Simulation summary

zincblende gallium(III) arsenide [F-43m], Pd_Ga, charge 0, spin 3/2, about Td symmetry, nucleus: As with 4 Ga at 2.45 to 2.46 Å, 6.18 Å from the atom with the most spin, mean of 12 alike; DD-PBE0 on HSE06 geometries (remark: the ground state is unsure; the isotropic part lacks core polarization); ⁷⁵As isotropic hyperfine coupling constant a_iso: 12.3 MHz; ⁷⁵As dipolar hyperfine coupling A_dip (A∥ = A_iso + 2A_dip): 4.09 MHz